First-principles data

* initially clean NiSi(010) (Pnma setting, b the shortest axis) after adsorption of 28.3 F/nm², 1.13 nm² cell: r2SCAN+rVV10 (remark: a rebuilt layer, which a real surface needn't reach; the starting surface has a lower form) broken back-bond count per simulation cell 33
* initially clean beta-Si$_3$N$_4$(10$\bar{1}$0) after adsorption of 3.0 × 10¹⁴ HBr molecules/cm², 1.32 nm² cell: r2SCAN+rVV10 (remark: a rebuilt layer, which a real surface needn't reach) broken back-bond count per simulation cell 3